With r2SCAN+rVV10, we obtain for Sr4GeS5 in I4 a convex hull distance ΔE_hull of 69 meV per atom, a crystal binding energy relative to isolated atoms of 4.73 eV/atom and a mass per unit volume of 3.69 g/cc. With DFT-r2SCAN, we obtain for rhombohedral AlF3 a highest polar LO phonon frequency of 805 cm-1.